| Formula | Symmetry | Method | Remark | Magnetic moment [μB/atom] |
|---|---|---|---|---|
| K2ZnHfSeS3 | Cm | r²SCAN | - | 0.00 |
| Hf2GeSb | P63/mmc | r²SCAN | - | 0.00 |
| Pr2TbTaN4 | C2/c | GGA-PBEsol | 4f moments left out | 0.00 |
| ScNiPt2 | P4/mmm | r²SCAN | - | 0.16 |
| Cd4Zn4S7 | F-43m | r²SCAN | - | 0.00 |
| CdIn2ZrS6 | I41md | r2SCAN+rVV10 | - | 0.00 |
| RhTaO4 | Pbcn | HSEsol | - | 0.00 |
| Li3CuF6 | Ia-3 | r2SCAN+U | - | 0.00 |
| ordered Mg0.25Cd0.75S | Pmn2_1 | r2SCAN+rVV10 | - | 0.00 |
| Hf2W3Al | R-3m | r²SCAN | - | 0.00 |
| Bi2Mn3InO11 | Pn-3 | HSE | the magnetic order is undecided | 0.47 |
| Bi2MgO4 | P4/ncc | r²SCAN | - | 0.00 |
| Pb2MnO4 | P4_2/mbc | r²SCAN | - | 0.00 |
| Cs3Ta2As4O12I | R-3 | r²SCAN | - | 0.00 |
| Al7As4PS3 | Pmc2_1 | r2SCAN+rVV10 | - | 0.00 |
| KBa5BiZn3Ge5O21 | P2 | r²SCAN | - | 0.00 |
| Ti3Pt2C2 | R-3m | revTPSS | - | 0.00 |
| Na4Sb2O5 | Cm | GGA-PBEsol | - | 0.00 |
| Cu3Cd2Ga | P6_3/mmc | r²SCAN | - | 0.00 |
| K2V(PO4)2 | P-3 | r2SCAN+U | the magnetic order is undecided | 0.08 |
| BaBi2O6 | P-31m | r2SCAN+rVV10 | - | 0.00 |
| PuO2(SO4) | C2/m | r2SCAN+rVV10 | the magnetic order is undecided | 0.25 |
| Sr2RhCu | R3m | r2SCAN+rVV10 | - | 0.00 |
| Ti4Au2C3 | P-3m1 | r²SCAN | - | 0.00 |